Crystal & Case & Method & Remark & Relaxation volume (charge +1, Fermi level at the valence band top) [Å³] & Relaxation volume (charge +1, Fermi level at the conduction band bottom) [Å³] & Slope of the formation energy with tensile biaxial strain in the (001) plane (charge +1, Fermi level at the valence band top) [meV/%] & Slope of the formation energy with tensile strain under uniaxial stress along [100] (charge +1, Fermi level at the valence band top) [meV/%] \\
\hline
4H-silicon carbide & Mo$_\text{i}$ defect, in its lowest form at each charge & r²SCAN & not checked against measurements & 15.2 & 15.5 & -512 & -205 \\